Calculated properties

compound, symmetry, system, method, remark, CBM effective mass [m₀]
MnS, #119, -, v2-sregTM, -, 1.83
C34H20F4O2, #2, at 4.5 GPa, HISS, doubtful, 2.13
SbGaO3, #160, -, GGA-PBEsol, -, 0.34
C16H28N2S2Zn, C2, -, rVV10, -, 2.78
C18H12N4, #2, +3% biaxial strain in the (001) plane, vdW-DF2, doubtful, 1.85
ZrGe3O8, #12, -, LDA, -, 0.33
KTlI2, R-3m, at 2 GPa, GLLB-SC, -, 0.44
Al2Mg2Se5, #164, +4.5% shear strain between [1-100] and [0001], r2SCAN+D3(BJ), -, 0.21